DFT results

K2Al2As2O7 in P-3m1, #164
functional: DD-r2SCANH with spin-orbit coupling
DD-r2SCANH minimum direct gap minus fundamental gap: 0.10 eV

Li5AsO5 in C2/m, #12
functional: DD-r2SCANH with spin-orbit coupling
DD-r2SCANH minimum direct gap minus fundamental gap: 0.32 eV

cesium hafnium chloride (Cs2HfCl6) in P6_3mc, #186
functional: DD-r2SCANH with spin-orbit coupling
DD-r2SCANH minimum direct gap minus fundamental gap: 0.00 eV

Si17N21 in C2/m, #12
functional: DD-r2SCANH
DD-r2SCANH minimum direct gap minus fundamental gap: 0.79 eV

CsPaO3 in Pm-3m
functional: DD-r2SCANH with spin-orbit coupling
DD-r2SCANH minimum direct gap minus fundamental gap: 0.40 eV

Ca4YO(BO3)3 in Cm, #8
functional: DD-r2SCANH with spin-orbit coupling
DD-r2SCANH minimum direct gap minus fundamental gap: 0.00 eV

La2NI2Br in Ibam, #72
functional: DD-r2SCANH with spin-orbit coupling
DD-r2SCANH minimum direct gap minus fundamental gap: 0.00 eV

CdGeN2 in Pna21
functional: DD-r2SCANH with spin-orbit coupling
DD-r2SCANH minimum direct gap minus fundamental gap: 0.00 eV

Na2Sb4O7 in C2/c, #15
functional: DD-r2SCANH with spin-orbit coupling
DD-r2SCANH minimum direct gap minus fundamental gap: 0.26 eV

rubidium copper selenide (RbCuSe) in P4/nmm, #129
functional: DD-r2SCANH with spin-orbit coupling
DD-r2SCANH minimum direct gap minus fundamental gap: 0.04 eV

double perovskite Ca2InNbO6
functional: DD-r2SCANH with spin-orbit coupling
DD-r2SCANH minimum direct gap minus fundamental gap: 0.21 eV

beta-Ga2O3 in C2/m
functional: DD-r2SCANH with spin-orbit coupling
DD-r2SCANH minimum direct gap minus fundamental gap: 0.00 eV

sodium gold telluride (Na3AuTe2) in Ibam, #72
functional: DD-r2SCANH with spin-orbit coupling
DD-r2SCANH minimum direct gap minus fundamental gap: 0.34 eV

Ba2SrNbO5(OH) in P2_1, #4
functional: DD-r2SCANH with spin-orbit coupling
DD-r2SCANH minimum direct gap minus fundamental gap: 0.00 eV

beryllium tungsten nitride (BeWN2) in P6_3mc, #186
functional: DD-r2SCANH with spin-orbit coupling
DD-r2SCANH minimum direct gap minus fundamental gap: 0.11 eV

PbGeS3 in Cc, #9
functional: DD-r2SCANH with spin-orbit coupling
DD-r2SCANH minimum direct gap minus fundamental gap: 0.20 eV

AlGeS3 in R-3, #148
functional: DD-r2SCANH with spin-orbit coupling
DD-r2SCANH minimum direct gap minus fundamental gap: 0.27 eV

francium lanthanum oxide (FrLaO2) in P6_3/mmc, #194
functional: DD-r2SCANH with spin-orbit coupling
DD-r2SCANH minimum direct gap minus fundamental gap: 0.00 eV

TlPbOF in Pmc21
functional: DD-r2SCANH with spin-orbit coupling
DD-r2SCANH minimum direct gap minus fundamental gap: 0.50 eV

Li7TaO4F4 in I4/mmm, #139
functional: DD-r2SCANH with spin-orbit coupling
DD-r2SCANH minimum direct gap minus fundamental gap: 0.16 eV

CsIO3 in Pmn2_1, #31
functional: DD-r2SCANH with spin-orbit coupling
DD-r2SCANH minimum direct gap minus fundamental gap: 0.00 eV

MgGeO3 in C2/m, #12
functional: DD-r2SCANH with spin-orbit coupling
DD-r2SCANH minimum direct gap minus fundamental gap: 0.00 eV

BiMgSe2I in C2/m, #12
functional: DD-r2SCANH with spin-orbit coupling
DD-r2SCANH minimum direct gap minus fundamental gap: 0.00 eV

lanthanum tantalum fluoride (LaTaF8) in P422, #89
functional: DD-r2SCANH with spin-orbit coupling
DD-r2SCANH minimum direct gap minus fundamental gap: 0.06 eV